InGaS2Te (space group Cc); DFT (r2SCAN); orientationally averaged electronic relative permittivity εr,∞: 6.160; orientationally averaged refractive index in the long-wavelength limit: 2.482
LiCaAs (space group P63/mmc); DFT (r2SCAN); electron band mass: 0.48 m_e
Ca3PbS4 (space group P4/mmm); mBJ; calculated energy gap: 1.8 eV
Sc3In2N5 (space group I4/mmm); DFT (r2SCAN); elastic stiffness constant C13: 128.6 GPa; elastic stiffness constant C33: 329.2 GPa; elastic stiffness constant C44: 145.6 GPa; Voigt-Reuss-Hill Poisson ratio ν_VRH: 0.230; longitudinal wave velocity of the polycrystalline aggregate: 7.904 km s⁻¹; aggregate shear-wave velocity VS: 4.683 km s⁻¹
Lu2Pb2O7 (space group Fd-3m), on the lattice of Lu2Sn2O7; DD-RSH-CAM; calculated lowest direct bandgap: 3.569 eV
HgPb3S2Te2 (space group Cm); HISS; calculated energy gap: 0.7 eV
InSCl (space group P21/m); HSE06+D3 (remark: without LO-TO splitting); highest optical phonon frequency at Γ: 373 1/cm
L10 iron platinum; hybrid DFT (HSE06) (remark: without LO-TO splitting); highest optical phonon frequency at Γ: 239 1/cm
LuMoO4I (space group C2/m); DFT (PBEsol); electron band mass: 1.25 m_e
gallium phosphide (GaP) (space group I4mm); mBEEF; electronic density of states near the Fermi level (within about 0.2 eV): 0.345 states/eV per atom; average Fermi velocity: 8.399 10⁵ m/s
Hf2TaNbGe2 (space group Immm), +3% shear strain between [001] and [010]; BEEF-vdW; electronic density of states near the Fermi level (within about 0.2 eV): 0.467 states/eV per atom; strain energy Es: 3.921 meV atom⁻¹; shearing stress: 2.243 GPa
cubic sodium antimonide, [001] axis strained uniaxially by -1%; DFT (PBEsol); calculated lowest direct bandgap: 0.510 eV [experimental value: Na3Sb (hexagonal, P63/mmc): band gap = 1.1 eV (n-type photocathode)]